Task: estimate the DD-r2SCAN result for the Au_Si defect in β-silicon nitride (P63/m) (μ_tot(q = -1) = 0 μB, μ_tot(q = -2) = 1 μB, q = -1 in a metastable atomic configuration) (remark: a lower electronic state was found; from an extrapolated curve; such barriers missed their lab check, and real ones can be far lower).
Answer: classical capture barrier from the configuration-coordinate curves (hole capture at charge -2) 1.95 eV

Task: estimate the DD-PBE0 result for an O vacancy occupied by two H in amorphous In-Ga-Zn oxide with In:Ga:Zn = 5:1:6 (remark: a learned potential made the glass; not checked against measurements; some of its traps are shallow in r2SCAN, and may ionise in a larger cell).
Answer: standard deviation over sites of the transition level (+2/0) 0.24 eV and standard deviation over sites of the transition level (+2/0, after any downhill hop at each charge) 0.30 eV

Task: estimate the a mean-field microkinetic model on r2SCAN+rVV10//rev-vdW-DF2 (worse than guessing on published processes) result for thermal ALD of NbSi2 on Si-terminated NbSi2(10-12) from Nb(CH3O)5, then SiH3N(CH3)2 (doses: 10 Pa for 2 s then 100 Pa for 10 s, with 5 s purges) (remark: this model missed its lab check; growth from the precursor alone may be false; the model has no sink for the precursor's carbon, so any that stays limits growth; saturation is unsure, as dense layers rebuild the surface; no growth of NbSi2, with solid SiO2 favoured; that may be false, as this functional puts deposition too far uphill).
Answer: net Nb growth per cycle (400 °C) 0.00 atoms/nm² and net Si growth per cycle (400 °C) 0.0065 atoms/nm²

Q: What does RPBE//r2SCAN+rVV10 give for the etch step (*Si)GeHF2 + HF(g) → *SiH + GeHF3(g) (HF breaking the last Ge-Si back bond) on (111) surface of silicon with every outermost atom terminated by a single hydrogen atom (1.15 nm² surface cell) (remark: not checked against measurements)?
A: The adsorption energy before reaction (negative if bound) is -0.15 eV, the reaction energy (from the separated reactants to the separated products) is -0.28 eV, the reaction energy (from the separated reactants to the adsorbed products, before desorption) is -0.12 eV and the desorption energy of the gaseous product is -0.16 eV.

Q: What does rev-vdW-DF2 with HSE06 band edges give for the Ta_B defect in cubic boron nitride (BN) (F-43m) (μi = μi(pure element) for every species) (remark: not converged with the cell's size; not checked against measurements)?
A: The formation energy with Fermi level in mid gap is 10.73 eV and the most stable charge with Fermi level in mid gap is 1 e.

Task: estimate the PBEsol + Landauer transport result for the Σ9 (111)/(-1-15)[1-10] asymmetric tilt grain boundary in rock-salt TaC (remark: the same calculation in r2SCAN missed its lab check on pure metals' clean boundaries).
Answer: specific resistance 2.54 fΩ m², mean electron reflection probability (incident from the (111) grain) 74.7 %, mean electron reflection probability (incident from the (-1-15) grain) 71.6 % and Landauer conductance per area 0.2883 ×10¹⁵ S/m²

Q: What does LAK on r2SCAN geometries give for an O atom (bonded to 3 In; 3.28 Å from the defect) at interstitial H (charge +1; as a hydroxyl; nearest metals Zn at 2.5 Å, Zn at 2.6 Å, Ga at 2.7 Å, In at 2.7 Å and In at 2.9 Å) in amorphous indium gallium zinc oxide with an atomic ratio of In:Ga:Zn = 2:2:1 (remark: such values missed their lab check; a learned potential made the glass)?
A: The quadrupole coupling C_Q of ¹⁷O is 5.15 MHz.

Task: estimate the detailed balance with unit sticking on RPBE//rev-vdW-DF2 result for SiCl2 adsorbed on Ni/Si-terminated NiSi(111) (remark: the same calculation in rev-vdW-DF2 missed its lab check on binding energies).
Answer: log10 of the desorption rate constant in s⁻¹ (200 °C) -1.1, log10 of the desorption rate constant in s⁻¹ (300 °C) 2.0 and log10 of the desorption rate constant in s⁻¹ (400 °C) 4.2

Task: estimate the TASK on r2SCAN geometries result for aluminum-doped SiGe (F-43m) with a dopant concentration of 7.3×10²⁰ atoms/cm³ (3.12% of the silicon replaced) (long-range-ordered alloy, regularly spaced neutral dopants, constrained to the pristine r2SCAN cell, no SO coupling) (remark: the same calculation in HSE06 missed its lab check).
Answer: optical effective mass (undoped host with as many holes in rigid bands) 0.293 m_e and unscreened plasma energy (undoped host with as many holes in rigid bands) 1.86 eV

Q: What does r2SCAN-D4//ωB97X-D3(BJ) give for dissociative ionization of gas-phase InF(NH2)2 by electron impact to give In(NH2)2⁺ + F + 2e⁻ (remark: not checked against measurements)?
A: The thermochemical threshold energy at 0 K is 11.56 eV.

Q: What does PBEsol on HSE06 geometries give for the O_P defect in 3C-gallium phosphide (charge 0, spin 1/2, about C3v symmetry, nucleus: P with 4 Ga at 2.36 to 2.38 Å, 8.03 Å from the atom with the most spin, mean of 6 alike) (remark: the isotropic part lacks core polarization; in a test radical the isotropic part was over 25% off the all-electron value)?
A: The isotropic ³¹P hyperfine coupling a is 12.0 MHz and the axial ³¹P hyperfine coupling b (A∥ = a + 2b) is 1.07 MHz.

Q: What does rev-vdW-DF2 on r2SCAN+rVV10 geometries give for the reaction Zr-O + NH3 → Zr-NH2 + H-O of one molecule with one Zr-O bond in ZrO2 in the amorphous state (at one 2.18 Å bond picked for a low product, with the attacked Zr bonded to 6 O, and the leaving O to 4 Zr at angles of 100°, 103° and 106° to the bond) (remark: not checked against measurements; a learned potential made the glass; other bonds change too; the search is unsure in glasses with a metal)?
A: The energy of the molecule beside the bond before it reacts (relative to the free gas and the empty glass) is 0.01 eV.

Q: What does optB88-vdW//rev-vdW-DF2 give for SiCl2I* → SiClI* + Cl* on the Mo/Si-terminated (110) surface of tetragonal MoSi2 (remark: not checked against measurements)?
A: The reaction energy (each species adsorbed separately) is 0.03 eV.

Task: estimate the HSE06 hybrid DFT result for a vacancy of Si next to interstitial O in 4H-SiC (P63mc) (4H polytype, charge +1, spin 1/2, on the hexagonal site of Si, about Cs symmetry, nucleus: C with 3 Si at 1.84 Å, with the most spin) (remark: a lower, rearranged state exists).
Answer: principal ¹³C hyperfine value (smallest in size) 32.0 MHz, principal ¹³C hyperfine value (middle in size) 32.1 MHz, principal ¹³C hyperfine value (largest in size) 221 MHz and core-polarization part of the isotropic ¹³C hyperfine coupling -72.4 MHz

Task: estimate the LAK + Landauer transport result for Si at the (221)[1-10] Σ9 STGB of bcc Mo (Mo-site substitution, solute areal density 3.36 nm⁻²) (remark: the same calculation in r2SCAN missed its lab check on pure metals' clean boundaries; may not be converged).
Answer: specific resistance added to the clean boundary's 0.313 fΩ m², specific resistance 1.26 fΩ m², mean electron reflection probability 59.1 % and Landauer conductance per area 0.4702 ×10¹⁵ S/m²

Task: estimate the PBEsol ΔSCF on r2SCAN+rVV10 geometries result for a Si atom (bonded to 3 H and N) of intact adsorbed SiH3(NMe2) on bare, unpassivated (110) RuAl (adsorption density 1.00 nm⁻²) (remark: not checked against measurements; at best metastable, as a reacted form is lower).
Answer: core-level Si 2p3/2 binding-energy shift (relative to Si bonded to 3 H and N in gaseous SiH3(NMe2), after adding the adsorbate-free surface's work function) -0.77 eV

Task: estimate the r2SCAN meta-GGA result for the 13 O atoms (those within 4 Å of the defect) at an O vacancy (charge 0; the missing O was bonded to 4 In; nearest metals In at 2.0 Å, In at 2.0 Å, In at 2.4 Å, In at 2.7 Å and In at 4.0 Å) in In2O3 in the amorphous state (remark: not checked against measurements; a learned potential made the glass; it may ionize in a larger cell).
Answer: mean initial-state O 1s binding-energy shift (relative to the same atoms without the defect) 0.04 eV

Q: What does LAK on r2SCAN geometries give for an In atom (bonded to 6 O; 3.81 Å from the defect) at an O vacancy (charge +2; the missing O was bonded to 2 In and 1 Ga; nearest metals In at 2.1 Å, In at 2.4 Å, Ga at 2.6 Å, Ga at 3.6 Å and In at 3.7 Å) in amorphous In-Ga mixed oxide with a molar In-to-Ga ratio of 1:1 (remark: such values missed their lab check, which had only other elements; a learned potential made the glass; includes a lasting rearrangement of the glass)?
A: The quadrupole coupling C_Q of ¹¹⁵In is -277 MHz.

Q: What does LAK on r2SCAN geometries give for cubic SiC (3C, F-43m) with 3.12% of the silicon atoms replaced by aluminum (1.5×10²¹ cm⁻³) (periodically doped with neutral impurities, r2SCAN cell parameters from before doping, excluding SOC) (remark: not checked against measurements)?
A: The Fermi level below the valence band edge is 0.140 eV and the Fermi level below the conduction band edge is 2.252 eV.

Q: What does r2SCAN+rVV10 give for (1-ethyl-1,4-cyclohexadiene)(ethylbenzene)ruthenium adsorbed on a full inhibitor layer of butanethiol (bound by BuSH → C4H9S* + ½ H2; 5.6 per nm²) on pristine (100) surface of TiN (1.78 nm² supercell) (remark: not checked against measurements; the reference layer relaxed to a lower form)?
A: The molecular adsorption energy (negative if bound) is -0.52 eV.

Task: estimate the LAK on r2SCAN geometries result for F-43m 3C-SiC with 0.926% Ga occupancy of the C site (4.5×10²⁰ cm⁻³) (periodically doped with neutral impurities, r2SCAN cell parameters from before doping, excluding SOC) (remark: not checked against measurements).
Answer: shift of the valence band edge on doping (aligned at the host's cores) -0.071 eV, spectral weight kept by the valence band edge 86 %, share of the valence band edge on Ga 0.8 %, spin splitting of the valence band edge (minority minus majority) 0.010 eV, shift of the conduction band edge on doping (aligned at the host's cores) 0.003 eV and spectral weight kept by the conduction band edge 99 %

Q: What does r2SCAN+rVV10 give for the reaction Sn-O + HF → Sn-F + H-O of one molecule with one Sn-O bond in SnO2 in the amorphous state (attack on Sn bonded to 5 O, cleaving one 1.97 Å bond to O that bridges 2 Sn at 142°, site chosen for low product energy) (remark: this method missed its lab check on reaction energies; a learned potential made the glass; other bonds change too; the search is unsure in glasses with a metal; the molecule splits at another bond first; the attacked bond doesn't fully break)?
A: The reaction energy (from the free gas and the empty glass, negative if favourable) is -1.84 eV.

Q: What does r2SCAN+rVV10 give for cation-deficient wurtzite Al0.67Sc0.33N with 2.08% of cation sites vacant to compensate Hf on 6.25% of cation sites (stress-free, single Al28Sc16Hf3N48 special quasirandom structure, collective polarization reversal through the hexagonal-BN-like intermediate) (remark: this method missed its lab check; real films switch at far lower fields)?
A: The intrinsic coercive field from the path's steepest slope (forward) is 10.5 MV/cm and the intrinsic coercive field from the path's steepest slope (backward) is 7.4 MV/cm.

Task: estimate the r2SCAN+rVV10//rev-vdW-DF2 result for Nb2Br10 in the solid state (molecular crystal, space group P-1, Z = 1 in the primitive cell) (remark: the same calculation in rev-vdW-DF2 missed its lab check on differences between like compounds; melting and decomposition are ignored).
Answer: log10 of the vapor pressure in Pa (25 °C) -1.8, log10 of the vapor pressure in Pa (75 °C) 0.6, log10 of the vapor pressure in Pa (125 °C) 2.4, log10 of the vapor pressure in Pa (175 °C) 3.8 and sublimation temperature at a vapor pressure of 1 Torr 390 K

Q: What does DFT (PBEsol) give for the tetragonal polymorph of ZrO2 (P42/nmc) with silicon replacing 6.25% of the host cations (lattice-matched to the polar phase's (001) plane under -2% biaxial strain, own minimum-energy orientation, cation disorder from a single Zr30Si2O64 SQS) (remark: not checked against measurements)?
A: The mean optical permittivity is 5.44.

Task: estimate the ωB97X-D3(BJ) result for gaseous PtF (name: platinum monofluoride).
Answer: Pt-F distance 1.905 Å

Q: What does r2SCAN+rVV10//rev-vdW-DF2 give for the Si-terminated (210) surface of HfSi (indexed with b < c < a) with a layer of adsorbed N atoms (surface cell area 1.07 nm²) (remark: not checked against measurements; the surface itself rearranges; lies above a mixture of thinner and denser layers in rev-vdW-DF2; may be far too high, as forms that rebuild the surface were set aside)?
A: The mean formation energy per adsorbate (15.0 per nm², against N2(g)) is -1.26 eV.

Q: What does ωB97X-D3(BJ) give for gaseous As(OMe)2 (name: dimethoxoarsenic)?
A: The zero-point energy is 2.291 eV.

Q: What does PBE0-D3(BJ) give for the gas-phase reaction SnCl4(thf) → SnCl4 + THF (thf: tetrahydrofuran) (remark: not checked against measurements)?
A: The bond dissociation enthalpy at 298 K is 46.2 kJ/mol and the reaction entropy at 298 K and 1 bar is 159 J/(mol K).

Q: What does r2SCAN meta-GGA give for the Re_In defect in zinc-blende indium phosphide (F-43m) (charge state q = 0)?
A: The distance from Re to P (the 4 nearest P) is 2.31 Å and the stretching force constant between Re and P (the 4 nearest P) is 10.4 eV/Å².

Task: estimate the CCSD(T)//PBE0-D3(BJ) result for the gas-phase reaction AlCl3 + H2S → AlCl2(SH) + HCl (remark: not checked against measurements).
Answer: reaction enthalpy at 298 K 41.3 kJ/mol

Task: estimate the DFT (PBEsol) result for lanthanum–aluminum co-doped tetragonal HfO2 (P42/nmc), on 6.25% and 6.25% of cation sites respectively, with 3.12% of O sites vacant as compensation (fully relaxed, single Hf28La2Al2O62 SQS) (remark: the same calculation in r2SCAN+rVV10 missed its lab check; the tetragonal cell is distorted, and is tetragonal only on average).
Answer: mean static permittivity (at fixed strain) 26.7, lowest principal static permittivity (at fixed strain) 23.8, middle principal static permittivity (at fixed strain) 27.4 and highest principal static permittivity (at fixed strain) 28.9